Simulation summary

Within r²SCAN, CoAg2Zn5 (I4/mmm) is found to have a ħω_p of 4.96 eV, a root mean square (RMS) electron velocity on the Fermi surface of 8.35 ×10⁵ m/s, a resistivity–mean free path product (ρλ) of 17.8 ×10⁻¹⁶ Ω m², a lowest Drude plasma frequency of 3.95 eV, a largest intraband plasma frequency of 5.39 eV and a product of resistivity and electron mean free path along the most favourable axis of 15.5 ×10⁻¹⁶ Ω m².

GdI3 (R-3) was studied in r2SCAN+rVV10, where its enthalpy of formation equals -1.59 eV per atom. As measured, it has a formation enthalpy of -147.6 kcal/mol (298 K).

hexagonal Ca$_{7}$H$_{12}$Cl$_{2}$ (P-6, no. 174) was studied in r²SCAN, where its hydrogen 1s occupation number per atom equals 1.6, its DOS-weighted average of E − E$_{VBM}$ over occupied H 1s states equals -1.26 eV, its chlorine 3p occupation number per atom equals 5.8 and its DOS-weighted average of E − E$_{VBM}$ over occupied Cl 3p states equals -3.54 eV.

Within r²SCAN, orthorhombic NbCoNiPt (Pmmm, no. 47) is found to have a first-neighbor distance r(Nb–Co) of 2.62 Å and a first-neighbor distance r(Ni–Pt) of 2.62 Å.

trigonal CsRh(SO$_{4}$)$_{2}$ (P-3, no. 147) was studied in r²SCAN, where its effective hole mass parallel to the ab plane equals 18 m₀.

Within r²SCAN, orthorhombic Ti$_{6}$RhZn$_{5}$ (Immm, no. 71) is found to have a compression modulus of 126 GPa.

Within r2SCAN+U, tetragonal BiFeO$_{4}$ (I4$_{1}$/a, no. 88) is found to have an oxygen 2p occupation number per atom of 5.0 and a DOS-weighted average of E − E$_{VBM}$ over occupied O 2p states of -2.33 eV.

Cs2BeZrSe4 (Fddd) was studied in r2SCAN+rVV10, where its enthalpy of formation equals -1.40 eV per atom.

monoclinic Cu$_{3}$PdBr$_{8}$ (C2/m, no. 12) was studied in r2SCAN+rVV10 shifted to the HSE06 gap, where its theoretical onset energy in excess of the band gap E$_{g}$ equals 0.26 eV, its absorption threshold for vertical transitions at α = 10 μm⁻¹ equals 2.39 eV, its 589 nm absorption coefficient due to k-conserving transitions equals 0.80 per μm and its photovoltaic efficiency limit of a 0.5 μm film from direct optical transitions equals 18.1 %.

Within r²SCAN, monoclinic Ba$_{2}$RhF$_{8}$ (C2/m, no. 12) is found to have an E above hull of 52 meV per atom, a cohesion energy of 4.60 eV per atom and a theoretical density of 4.46 g/cc.

Within r²SCAN, rhombohedral NiCu$_{3}$ (R-3m, no. 166) is found to have a first-neighbor distance r(Ni–Cu) of 2.49 Å and a distance between nearest copper atoms of 2.50 Å.

Cs2Bi2ZnSe5 (Pnma) was studied in r2SCAN+rVV10, where its hole effective mass along the c axis equals 0.80 m₀, its m$_{h}$* (∥ b) equals 0.94 m₀ and its m$_{h}$* along a equals 18 m₀.

Within r²SCAN, YbAuSb (P63mc) is found to have an ytterbium 5d occupation number per atom of 1.9, an ytterbium 4f occupation number per atom of 13.8, a barycentre of the filled part of the Yb 4f band referenced to the Fermi energy of -0.52 eV, a gold 5d occupation number per atom of 9.6, a barycentre of the filled part of the Au 5d band referenced to the Fermi energy of -5.72 eV and an antimony 5s occupation number per atom of 1.4.

Rb2Li2HfTe4 (C222) was studied in r2SCAN+rVV10, where its energy separation between the two highest valence bands equals 0.83 eV.

Within r²SCAN, hexagonal LaPd$_{2}$In (P6$_{3}$/mmc, no. 194) is found to have an indium 5s occupation number per atom of 1.2, a barycentre of the filled part of the In 5s band referenced to the Fermi energy of -5.97 eV, an indium 5p occupation number per atom of 2.0 and a barycentre of the filled part of the In 5p band referenced to the Fermi energy of -2.59 eV.

Within r2SCAN+U, cubic Cu$_{3}$Ni$_{4}$NbO$_{12}$ (Im-3, no. 204) is found to have an interband ε$_{2}$ at 0.5 eV of 25, an interband ε$_{2}$ at 0.75 eV of 22, an interband ε$_{2}$ at 1 eV of 15, an interband ε$_{2}$ at 1.25 eV of 8.3, an interband ε$_{2}$ at 1.5 eV of 5.9 and an interband ε$_{2}$ at 2 eV of 3.6.

Within r²SCAN, tetragonal TiCrNi$_{14}$ (P4/mmm, no. 123) is found to have a ħω_p of 3.48 eV, a root mean square (RMS) electron velocity on the Fermi surface of 2.01 ×10⁵ m/s, a resistivity–mean free path product (ρλ) of 11.5 ×10⁻¹⁶ Ω m², a lowest Drude plasma frequency of 2.65 eV, a largest intraband plasma frequency of 3.83 eV and a product of resistivity and electron mean free path along the most favourable axis of 10.1 ×10⁻¹⁶ Ω m².

orthorhombic Ag$_{3}$SbSe$_{4}$ (Pmn2$_{1}$, no. 31) was studied in r2SCAN+rVV10, where its principal EFG component V$_{zz}$ at the Sb site equals -0.86 ×10²¹ V/m², its quadrupole asymmetry parameter for antimony equals 0.74, its absolute value of eQV_zz/h at the antimony nucleus equals 11.3 MHz and its highest zero-field quadrupole resonance frequency of the Sb nuclei equals 3.13 MHz.

tetragonal ZrSnBi (P4/nmm, no. 129) was studied in r2SCAN+rVV10, where its Fermi-level density of states equals 0.39 per eV per atom.

orthorhombic Ba$_{2}$TeBr$_{2}$F (Ibam, no. 72) was studied in r2SCAN+rVV10, where its principal EFG component V$_{zz}$ at the Ba site equals 6.07 ×10²¹ V/m², its quadrupole asymmetry parameter for barium equals 0.62, its absolute value of eQV_zz/h at the barium nucleus equals 34.6 MHz, its highest zero-field quadrupole resonance frequency of the Ba nuclei equals 18.4 MHz, its principal EFG component V$_{zz}$ at the Te site equals 78.7 ×10²¹ V/m² and its quadrupole asymmetry parameter for tellurium equals 0.05.

Within r2SCAN+SOC, orthorhombic SrSc$_{2}$S$_{4}$ (Pnma, no. 62) is found to have a VB spin splitting of 0.00 meV, a valence-band spin-splitting coefficient α of 0.00 eV Å, a conduction band spin-splitting energy of 0.00 meV and a conduction-band spin-splitting constant α of 0.00 eV Å.

Within r²SCAN, triclinic La$_{5}$MgIr$_{3}$O$_{16}$ (P-1, no. 2) is found to have a modulus of rigidity of 66.8 GPa, a modulus of elasticity in tension of 175 GPa, a Poisson coefficient of 0.31, a theoretical density of 8.05 g/cc, a bulk modulus B of 151 GPa and a Ranganathan–Ostoja-Starzewski anisotropy index of 0.11.

Within r²SCAN, monoclinic K$_{4}$P$_{2}$O$_{6}$·4H$_{2}$O (Cc, no. 9) is found to have an average Bader charge of K of 0.88 e, an average Bader charge of H of 0.62 e, an average Bader charge of P of 3.02 e and an average Bader charge of O of -1.46 e.

Within r2SCAN+rVV10, monoclinic Rb$_{3}$LaBi$_{2}$S$_{6}$ (C2/m, no. 12) is found to have a DOS-weighted average of E − E$_{VBM}$ over occupied Bi 6s states of -9.43 eV, a bismuth 6p occupation number per atom of 2.1, a sulfur 3p occupation number per atom of 4.9 and a DOS-weighted average of E − E$_{VBM}$ over occupied S 3p states of -1.48 eV.